First-principles data

Calculations on the (100) surface of MgZr3N4 (I4/mmm) (9.0 Å film) with r²SCAN yield a density of states within about 0.2 eV of the Fermi energy of 0.151 states/eV per atom.
With PBEsol, we obtain for the (110) surface of Ti2FeIr (Fm-3m) (4.3 Å film) a density of states within about 0.2 eV of the Fermi energy of 0.899 states/eV per atom and a maximum site-projected spin moment of 0.000 μ_B.